DFT results

formula & case & theory & remark & change in vacuum level on adsorption (after minus before) [eV] \\
\hline
a-SiO2 (4.1 OH/nm²) & adsorbed product of the step (O)2HfCl2* + H2O → (O)2HfCl(OH)* + HCl (earlier: HfCl4 binds at O-H and loses Cl as HCl, then the grafted group loses Cl as HCl to another O-H), at a coverage of 0.69/nm² & r2SCAN on r2SCAN+rVV10 geometries & one small patch, and a learned potential made the glass; the surface is metastable, as it has a lower form; the product may have lower forms & -0.06 \\